Simulation summary

We ran r²SCAN on Y5Ni2Au3Pb5 [Imm2, no. 44] and found that its ΔE_f is -0.70 eV per atom. When BiMo2O7(O3) [P21/m] is calculated with r2SCAN+rVV10 (remark: the magnetic order is undecided), the maximum local moment m_max is 0.30 μ_B, the net magnetization is 0.06 T and the ferromagnetic stabilization energy relative to the lowest competing magnetic order is 0.0 meV per magnetic atom.